Computed values

formula & symmetry & system & method & remark & result \\
\hline
WSi2C3 & P3m1 & at 6 GPa & r2SCAN & - & electronic density of states near the Fermi level (within about 0.4 eV) 0.245 states/eV per atom \\
Sc2Ni2Ge3 & Cmcm & -1.5% biaxial strain in the (001) plane & PBEsol & - & electronic density of states near the Fermi level (within about 0.4 eV) 0.454 states/eV per atom; elastic strain energy 5.387 meV per atom; average in-plane stress (σ_xx + σ_yy)/2 (tensile > 0) -3.782 GPa \\
Al6N4PAs & P3m1 & on the lattice of Ga6N4PAs & HSE06 & - & electronic density of states near the Fermi level (within about 0.4 eV) 0.041 states/eV per atom \\
Hf3Zr2TiAg6 & Cmm2 & - & r2SCAN+D3(BJ) & - & electronic density of states near the Fermi level (within about 0.4 eV) 0.518 states/eV per atom \\
Zr3P4 & I-43d & - & SCAN & - & electronic density of states near the Fermi level (within about 0.4 eV) 0.189 states/eV per atom \\
Li4CrFe3O8 & P2/m & -2.4% biaxial strain in the (001) plane, other dimensions held & PBEsol & - & electronic density of states near the Fermi level (within about 0.4 eV) 0.523 states/eV per atom; spin polarization around the Fermi energy -47.39 %; max. atomic spin moment m_s 2.528 μ_B \\
Cu2ZnGeSTe3 & Amm2 & at 3 GPa & WC & - & electronic density of states near the Fermi level (within about 0.4 eV) 0.329 states/eV per atom \\
InAlWSe6 & P-31c & - & mBEEF & - & electronic density of states near the Fermi level (within about 0.4 eV) 0.406 states/eV per atom \\
NbFeIrNi & Pmmm & spins up-up-down & LDA & - & electronic density of states near the Fermi level (within about 0.4 eV) 0.820 states/eV per atom; spin polarization around the Fermi energy -11.66 %; max. atomic spin moment m_s 1.424 μ_B; energy relative to the FM-initialized state 41.03 meV per Fe atom \\
Al2BN2P & P3m1 & - & r2SCAN & - & electronic density of states near the Fermi level (within about 0.4 eV) 0.121 states/eV per atom \\
Au2B & Pnnm & at 4 GPa & SCAN & - & electronic density of states near the Fermi level (within about 0.4 eV) 0.296 states/eV per atom \\
Hf2RuAl3 & P63/mmc & - & LDA & - & electronic density of states near the Fermi level (within about 0.4 eV) 0.780 states/eV per atom \\
Nb3WSi2C6 & P3m1 & +1.5% shear strain between [11-20] and [0001] & PBEsol & doubtful: the average over energy may be far from the value at the Fermi level itself, and can even change the other way & electronic density of states near the Fermi level (within about 0.4 eV) 0.445 states/eV per atom \\
Sc3Hf2TaIr6 & Cmmm & - & optB88-vdW & - & electronic density of states near the Fermi level (within about 0.4 eV) 0.697 states/eV per atom \\
W2CoPt9 & P4/mmm & - & r2SCAN & - & electronic density of states near the Fermi level (within about 0.4 eV) 0.777 states/eV per atom; spin polarization around the Fermi energy -33.11 %; Hill-averaged shear modulus G_H 106.5 GPa; Young's modulus (Voigt–Reuss–Hill average) 282.9 GPa; single-crystal elastic constant C11 379.3 GPa; single-crystal elastic constant C12 221.7 GPa \\
Li2CdPbO4 & Imma & Imma order with 62% unlike pairs & MS0 & - & electronic density of states near the Fermi level (within about 0.4 eV) 0.317 states/eV per atom \\
HfZr3Se6Te2 & P3m1 & at 3 GPa & r2SCAN-L & - & electronic density of states near the Fermi level (within about 0.4 eV) 0.208 states/eV per atom \\
Sn2S2SeTe & P21/m & - & optB88-vdW & - & electronic density of states near the Fermi level (within about 0.4 eV) 0.195 states/eV per atom \\
TaSe5 & Cmcm & at 1.5 GPa & rVV10 & - & electronic density of states near the Fermi level (within about 0.4 eV) 0.415 states/eV per atom \\
La4OsRhFe2Si8 & Cm & +1.5% biaxial strain in the (001) plane & PBEsol & - & electronic density of states near the Fermi level (within about 0.4 eV) 0.542 states/eV per atom; elastic strain energy 6.015 meV per atom; average in-plane stress (σ_xx + σ_yy)/2 (tensile > 0) 3.608 GPa \\
TaNbAl6 & Cmmm & - & OFR2 & - & electronic density of states near the Fermi level (within about 0.4 eV) 0.166 states/eV per atom \\
Ba3ScSn2O9 & P-3m1 & - & PBEsol & - & electronic density of states near the Fermi level (within about 0.4 eV) 0.611 states/eV per atom \\
Ru3Al2Co7 & P3m1 & - & PBEsol & - & electronic density of states near the Fermi level (within about 0.4 eV) 1.030 states/eV per atom; spin polarization around the Fermi energy -22.69 %; max. atomic spin moment m_s 1.740 μ_B \\
Cu6MoO8 & Pm-3 & -2.4% uniaxial strain along [110] & r2SCAN & - & electronic density of states near the Fermi level (within about 0.4 eV) 0.730 states/eV per atom; elastic strain energy 0.605 meV per atom; uniaxial stress (tension positive) -0.826 GPa \\